DFT results

Crystal	Symmetry	Case	Method	Remark	Result
La4RuCd	F-43m	r2SCAN structure	HSE06 + Boltzmann transport with a constant mean free path	the same calculation in r2SCAN missed its lab check	low-field ordinary Hall constant at 295 K (positive if hole-like) 4.18 ×10⁻¹⁰ m³/C
Nb5Ga4	P63/mcm	r2SCAN structure	PBEsol + Boltzmann transport with a constant mean free path	the same calculation in r2SCAN missed its lab check; the mean Hall coefficient's sign depends on the scattering that is assumed	295 K ordinary Hall coeff. (low field, B along a, − for electrons, + for holes) 3.57 ×10⁻¹⁰ m³/C; weak-field ordinary Hall constant at 295 K for a c-axis field (positive if hole-like) -2.67 ×10⁻¹⁰ m³/C; direction-averaged initial slope dρ_H/dB of the ordinary Hall resistivity at 295 K (negative if electron-like) 1.49 ×10⁻¹⁰ m³/C
LaGa2	P6/mmm	r2SCAN structure	PBEsol + Boltzmann transport with a constant mean free path	the same calculation in r2SCAN missed its lab check; the lattice has imaginary phonons at 295 K in one or more functionals; a component's sign depends on the scattering that is assumed	295 K ordinary Hall coeff. (low field, B along a, − for electrons, + for holes) 0.485 ×10⁻¹⁰ m³/C; weak-field ordinary Hall constant at 295 K for a c-axis field (positive if hole-like) 0.249 ×10⁻¹⁰ m³/C; direction-averaged initial slope dρ_H/dB of the ordinary Hall resistivity at 295 K (negative if electron-like) 0.406 ×10⁻¹⁰ m³/C
CaCu5-type LaCu5	-	r2SCAN structure	PBEsol + Boltzmann transport with a constant relaxation time	the same calculation in r2SCAN missed its lab check on Hall coefficients for a constant mean free path; a component's sign depends on the scattering that is assumed; so anisotropic that a polycrystal's value can lie far from the mean	295 K ordinary Hall coeff. (low field, B along a, − for electrons, + for holes) 0.583 ×10⁻¹⁰ m³/C; weak-field ordinary Hall constant at 295 K for a c-axis field (positive if hole-like) -9.79 ×10⁻¹⁰ m³/C; direction-averaged initial slope dρ_H/dB of the ordinary Hall resistivity at 295 K (negative if electron-like) -2.87 ×10⁻¹⁰ m³/C
Laves phase Mg2Cu3Si	-	r2SCAN structure	PBEsol + Boltzmann transport with a constant mean free path	the same calculation in r2SCAN missed its lab check; so anisotropic that a polycrystal's value can lie far from the mean	295 K ordinary Hall coeff. (low field, B along a, − for electrons, + for holes) 1.31 ×10⁻¹⁰ m³/C; weak-field ordinary Hall constant at 295 K for a c-axis field (positive if hole-like) 1.23 ×10⁻¹⁰ m³/C; direction-averaged initial slope dρ_H/dB of the ordinary Hall resistivity at 295 K (negative if electron-like) 1.28 ×10⁻¹⁰ m³/C
TaPd	P4/nmm	r2SCAN structure	r2SCAN + Boltzmann transport with a constant relaxation time	this method missed its lab check on Hall coefficients for a constant mean free path; a component's sign depends on the scattering that is assumed; so anisotropic that a polycrystal's value can lie far from the mean	295 K ordinary Hall coeff. (low field, B along a, − for electrons, + for holes) 1.46 ×10⁻¹⁰ m³/C; weak-field ordinary Hall constant at 295 K for a c-axis field (positive if hole-like) 0.015 ×10⁻¹⁰ m³/C; direction-averaged initial slope dρ_H/dB of the ordinary Hall resistivity at 295 K (negative if electron-like) 0.976 ×10⁻¹⁰ m³/C
heazlewoodite (trinickel disulphide)	-	r2SCAN structure	PBEsol + Boltzmann transport with a constant mean free path	the same calculation in r2SCAN missed its lab check	295 K ordinary Hall coeff. (low field, B along a, − for electrons, + for holes) -0.593 ×10⁻¹⁰ m³/C; weak-field ordinary Hall constant at 295 K for a c-axis field (positive if hole-like) -1.89 ×10⁻¹⁰ m³/C; direction-averaged initial slope dρ_H/dB of the ordinary Hall resistivity at 295 K (negative if electron-like) -1.03 ×10⁻¹⁰ m³/C
ZrTi2Ga4	I4/mmm	r2SCAN structure	r2SCAN + Boltzmann transport with a constant relaxation time	this method missed its lab check on Hall coefficients for a constant mean free path; so anisotropic that a polycrystal's value can lie far from the mean	295 K ordinary Hall coeff. (low field, B along a, − for electrons, + for holes) 3.13 ×10⁻¹⁰ m³/C; weak-field ordinary Hall constant at 295 K for a c-axis field (positive if hole-like) 4.16 ×10⁻¹⁰ m³/C; direction-averaged initial slope dρ_H/dB of the ordinary Hall resistivity at 295 K (negative if electron-like) 3.47 ×10⁻¹⁰ m³/C
C14 WBe2	P63/mmc	r2SCAN structure	LAK + Boltzmann transport with a constant mean free path	the same calculation in r2SCAN missed its lab check; the mean Hall coefficient's sign depends on the scattering that is assumed	295 K ordinary Hall coeff. (low field, B along a, − for electrons, + for holes) 5.59 ×10⁻¹⁰ m³/C; weak-field ordinary Hall constant at 295 K for a c-axis field (positive if hole-like) 6.18 ×10⁻¹⁰ m³/C; direction-averaged initial slope dρ_H/dB of the ordinary Hall resistivity at 295 K (negative if electron-like) 5.79 ×10⁻¹⁰ m³/C
rock-salt scandium monoantimonide	Fm-3m	r2SCAN structure	HSE06 + Boltzmann transport with a constant relaxation time	the same calculation in r2SCAN missed its lab check on Hall coefficients for a constant mean free path; without dispersion, so weakly bound layers or chains may lie too far apart; the mean Hall coefficient's sign depends on the scattering that is assumed	low-field ordinary Hall constant at 295 K (positive if hole-like) 10.9 ×10⁻¹⁰ m³/C
LuPd3	Pm-3m	r2SCAN structure	r2SCAN + Boltzmann transport with a constant relaxation time	this method missed its lab check on Hall coefficients for a constant mean free path	low-field ordinary Hall constant at 295 K (positive if hole-like) 1.23 ×10⁻¹⁰ m³/C
Pt3Ge	I4/mcm	r2SCAN structure	r2SCAN + Boltzmann transport with a constant relaxation time	this method missed its lab check on Hall coefficients for a constant mean free path; the lattice has imaginary phonons at 295 K in one or more functionals	295 K ordinary Hall coeff. (low field, B along a, − for electrons, + for holes) 5.56 ×10⁻¹⁰ m³/C; weak-field ordinary Hall constant at 295 K for a c-axis field (positive if hole-like) -34.0 ×10⁻¹⁰ m³/C; direction-averaged initial slope dρ_H/dB of the ordinary Hall resistivity at 295 K (negative if electron-like) -7.62 ×10⁻¹⁰ m³/C